Calculated properties

formula  space group  case  method  ionization energy [eV]
Ba3GdInS6  R-3c  (11-20) surface, ending in 2 Ba over 2 S, from the bulk band edges  hybrid DFT (HSE06)  4.63